Computed values

H-precovered Si(001)-(2×1), reaction site excepted, with one Ge atom in the subsurface directly under the site, reaction SiH2Cl2(g) → SiH2Cl* + Cl* (dissociative adsorption) at the two atoms of one dimer (bare Si and bare Si), slab model with a 2.36 nm² lateral cell; transition-state theory on rev-vdW-DF2//r2SCAN+rVV10 (remark: r2SCAN+rVV10 missed its lab check on barriers); log10 k_ads→TS (k in s⁻¹) at 800 °C 11.4; log10 k_ads→TS (k in s⁻¹) at 1000 °C 11.5
amorphous SiO2 with 4.1 OH/nm², reaction O-H* + (O)2BCl* → (O)3B* + HCl (later ligand exchange; following O-H* + BCl3 → O-BCl2* + HCl and then O-H* + O-BCl2* → (O)2BCl* + HCl; the grafted B is bonded to two O of the surface), slab model with a 1.45 nm² lateral cell; transition-state theory on HSE06-D3(BJ)//r2SCAN+rVV10 (remark: r2SCAN+rVV10 missed its lab check on barriers; may be largely strain; one patch of a glass that a learned potential made); log10 of the rate constant in s⁻¹ from the start of the path at 100 °C -12.1; log10 of the rate constant in s⁻¹ from the start of the path at 200 °C -7.0; log10 of the rate constant in s⁻¹ from the start of the path at 300 °C -3.6; log10 of the rate constant in s⁻¹ from the start of the path at 400 °C -1.3
bare Si(001)-2×1 in a supercell containing four dimers, reaction Si2H6(g) → Si2H5* + H* (dissociative adsorption) at the two atoms of one dimer (bare Si and bare Si), slab model with a 1.18 nm² lateral cell; transition-state theory on HSE06-D3(BJ)//r2SCAN+rVV10 (remark: r2SCAN+rVV10 missed its lab check on barriers); log10 k_ads→TS (k in s⁻¹) at 1000 °C 11.5